First-principles data

When the Mn(0001) surface in P6₃/mmc (9.9 Å film) is calculated with vdW-DF3-opt1, the density of states within about 0.2 eV of the Fermi level is 1.156 states/eV per atom.